Computed values

With MACE-MPA-0 (machine-learned potential), we obtain for Sn₂AuNi₉ [P4/mmm] a lowest zone-centre optic mode frequency (negative when imaginary) of 78.89 cm⁻¹.
Calculations on wurtzite magnesium monosulfide (initially wurtzite) with r2SCAN meta-GGA yield a lowest zone-centre optic mode frequency (negative when imaginary) of 92.51 cm⁻¹, an average high-frequency dielectric constant of 3.757, a direction-averaged n(0) of 1.938 and a birefringence Δn (n_e − n_o) of 0.023. In experiments on MgS (Fm-3m), the refractive index is 2.271 (at 589 nm, 298 K). In experiments on MgS (rock-salt, Fm-3m), the electronic permittivity is 5.11.
With DFT-LDA, we obtain for GaNiCo₂ [P4/mmm] a lowest zone-centre optic mode frequency (negative when imaginary) of 170.6 cm⁻¹.
With MACE-MPA-0 (machine-learned potential), we obtain for BiIn₂Se [R3̄m] a lowest zone-centre optic mode frequency (negative when imaginary) of 51.94 cm⁻¹.
With r2SCAN meta-GGA, we obtain for Fe₃ScB₂ [P6/mmm] (remark: doubtful) a lowest zone-centre optic mode frequency (negative when imaginary) of 206.7 cm⁻¹.
With PET-OMAD-S (machine-learned potential), we obtain for Sc₂YAs₃ [I4/mmm] a lowest zone-centre optic mode frequency (negative when imaginary) of 82.14 cm⁻¹.
Calculations on GaInCu₂S₄ [I4̄2m] with DFT (PBEsol) yield a lowest zone-centre optic mode frequency (negative when imaginary) of 69.20 cm⁻¹.
With rVV10, we obtain for C20H10N4S2 [P-1] a lowest zone-centre optic mode frequency (negative when imaginary) of 26.33 cm⁻¹.
Calculations on Mo₆CoNb₂ [C2/m] with SevenNet-l3i5 (machine-learned potential) yield a lowest zone-centre optic mode frequency (negative when imaginary) of 98.71 cm⁻¹.
With PET-OMat-S (machine-learned potential), we obtain for NiCo2TiO6 [R3] a lowest zone-centre optic mode frequency (negative when imaginary) of 209.8 cm⁻¹.
Calculations on SnInSb [F4̄3m] with DFT (PBEsol) yield a lowest zone-centre optic mode frequency (negative when imaginary) of 56.09 cm⁻¹.
With PET-OMAD-S (machine-learned potential), we obtain for ZrPbN₂ [R3̄m] a lowest zone-centre optic mode frequency (negative when imaginary) of 19.88 cm⁻¹.